Computed values

Compound & Symmetry & System & Functional & Remark & Result \\
\hline
amorphous Al2O3 with a surface OH density of 7.2 nm⁻² & - & N atom (in a molecule with no bond to the surface; bonded to 2 C and Si; accepting an H bond from O) of intact adsorbed SiH3(NiPr2), surface coverage 0.90 nm⁻² & PBEsol ΔSCF on r²SCAN+rVV10 geometries & its lab check passed, but had no case like this; one small patch, and a learned potential made the glass; the surface is metastable, as it has a lower form & N 1s BE (vs. E_vac of the adsorbate-free surface, one-point calibration to experiment) 403.78 eV \\
O vacancy near the interface of HfO2/SiO2 on the (001) surface of Si & - & 2.3 Å into amorphous SiO2 from interface 3 (second SiO2/HfO2 interface), site bonded to 2 Si & HSE & one site in one model; one charge is only metastable; not converged with the cell's size; this method missed its lab check & E(+1/0) − EV, with EV of Si -1.05 eV; thermodynamic transition level (+1/0), energy below the conduction band minimum of Si 2.18 eV; (+1/0) charge transition level above the VBM of amorphous HfO2 2.16 eV; conduction band minimum of amorphous HfO2 minus the (+1/0) charge transition level 3.39 eV; (+1/0) charge transition level above the VBM of amorphous SiO2 2.77 eV; conduction band minimum of amorphous SiO2 minus the (+1/0) charge transition level 4.70 eV \\
bulk SrF2 crystal & Fm-3m & etch reaction SrF2(s) + NH3(g) → SrF2(NH3)(g) & r²SCAN+rVV10 & - & overall reaction energy per removed atom 3.77 eV \\
wurtzite AlN & P63mc & C on N's site next to interstitial H, charge +1, Cs symmetry, local vibrational mode: the 2nd highest of 2, a bend or wag of H across its bond to C & r²SCAN & may lie within the host's longitudinal optical band & kinetic energy distribution (KED) fraction for the H atom in the defect 0.72; kinetic energy distribution (KED) fraction for the more strongly contributing of 2 Al atoms located 2.02 Å from the defect C 0.06; mode kinetic energy fraction on Al at 2.02 Å from the defect C atom (lower value of 2 such neighbors) 0.06; vibration angle of the defect's H atom with respect to the c-axis 90 ° \\
amorphous SiO2 with a surface OH density of 4.1 nm⁻² & - & Mo atom (in Cl2Mo; bonded to 2 Cl, and to 3 O of the surface) of the adsorbed product of the step O-H* + (O)2MoCl3* → (O)3MoCl2* + HCl (earlier: MoCl5 binds at O-H and loses Cl as HCl, then the grafted group loses Cl as HCl to another O-H), surface coverage 0.69 nm⁻² & r²SCAN+rVV10 & one small patch, and a learned potential made the glass; the surface is metastable, as it has a lower form; the product may have lower forms & min. Mo-Cl bond distance 2.24 Å; longest Mo–Cl bond length 2.27 Å; shortest Mo–O bond length to the surface 1.82 Å; longest Mo–O bond length to the surface 2.07 Å; vertical distance above the highest heavy atom of the adsorbate-free surface 0.4 Å \\
transition state of the gas-phase protolysis Al(CH3CH(CH3)O)(CH3)2 + CH3CH2OH → Al(CH3CH(CH3)O)(CH3CH2O)(CH3) + CH4 & - & singlet reaction channel & ωB97X-D3(BJ) & - & interatomic distance R(H-C) of the incipient bond 1.47 Å; Mayer bond order (MBO) of the H–C bond being formed 0.39 \\
an extra Sc atom in organosilicate glass (SiCOH) with one methyl group to three Si & - & charge +1, mean over cells' lowest sites & r²SCAN & this method missed its lab check; the glass is a bond-switching model & distance between Sc and the closest atom 1.88 Å \\
ruthenium (Ru) & P63/mmc & substitutional-interstitial Mo-C pair (Mo on the Ru site), 96-atom host supercell & r²SCAN & not checked against measurements & E_bind for the most energetically favourable geometry found (positive if bound) 0.206 eV \\